r²SCAN+rVV10 run on ordered ZrSe₁.₅S₀.₅ (Pmn2₁), at a temperature of 600 K finished: median speed (heat carriers along the worst direction) = 1.4 km/s, median lifetime (heat carriers along the worst direction) = 26 ps
r2SCAN run on RbEuS₂O₈ (C2/c), at a temperature of 600 K finished: median speed (heat carriers along the worst direction) = 1.2 km/s, median lifetime (heat carriers along the worst direction) = 3.5 ps
r²SCAN+rVV10 run on WOBr4 (I4), at 300 K finished: median speed (heat carriers along the worst direction) = 0.96 km/s, median lifetime (heat carriers along the worst direction) = 10 ps
r²SCAN+rVV10 run on MgAsS3 (C2/m), at 600 K finished: median speed (heat carriers along the worst direction) = 1.8 km/s, median lifetime (heat carriers along the worst direction) = 24 ps
r²SCAN+rVV10 run on Te4O9 (R-3), at 300 K finished: median speed (heat carriers along the best direction) = 1.7 km/s, median lifetime (heat carriers along the best direction) = 14 ps
r²SCAN+rVV10 run on ThLiKSe₃ (Cmcm), at a temperature of 300 K finished: median speed (heat carriers along the best direction) = 1.7 km/s, median lifetime (heat carriers along the best direction) = 8.8 ps
r²SCAN+rVV10 run on CdBiO₂Cl (P2₁/m), at a temperature of 300 K finished: median speed (heat carriers along the worst direction) = 1.2 km/s, median lifetime (heat carriers along the worst direction) = 17 ps
r2SCAN run on Dy₂SrO₄ (Pnma), at a temperature of 600 K finished: median speed (heat carriers along the best direction) = 2.0 km/s, median lifetime (heat carriers along the best direction) = 2.4 ps
r2SCAN run on Y4C7 (P21/c), at 300 K finished: median speed (heat carriers along the best direction) = 2.1 km/s, median lifetime (heat carriers along the best direction) = 9.2 ps
r²SCAN+rVV10 run on PbSb2Te4 (R-3m), at 300 K finished: median speed (heat carriers along the best direction) = 1.0 km/s, median lifetime (heat carriers along the best direction) = 6.5 ps
r2SCAN run on BaTiO3 (C2/c), at 300 K finished: median speed (heat carriers along the worst direction) = 1.5 km/s, median lifetime (heat carriers along the worst direction) = 2.7 ps
r2SCAN run on PtCs₂C₂ (P3̄m1), at a temperature of 300 K finished: median speed (heat carriers along the best direction) = 6.3 km/s, median lifetime (heat carriers along the best direction) = 2.8 ps
r2SCAN run on Au3P11 (Cm), at 300 K finished: median speed (heat carriers along the worst direction) = 0.74 km/s, median lifetime (heat carriers along the worst direction) = 1.8 ps
r²SCAN+rVV10 run on MnNiS₄ (C2/m), at a temperature of 600 K finished: median speed (heat carriers along the best direction) = 2.9 km/s, median lifetime (heat carriers along the best direction) = 9.1 ps
r2SCAN run on AuCs₃Ge₄ (Pmmn), at a temperature of 300 K finished: median speed (heat carriers along the best direction) = 1.3 km/s, median lifetime (heat carriers along the best direction) = 8.6 ps
r2SCAN run on MgSrAsF (P4/nmm), at a temperature of 300 K finished: median speed (heat carriers along the best direction) = 1.7 km/s, median lifetime (heat carriers along the best direction) = 6.0 ps